DFT results

crystal	space group	functional	theoretical electronic band gap [eV]
PdAsS	Pbcn, no. 60	HSE06+D3	1.49
BiGa2S4	P4/nnc	HSE06	3.28